crystal & space group & method & calculated band gap [eV] \\
\hline
BaSr2Pb2Nb4O15 & P3m1 & PBEsol & 2.7 \\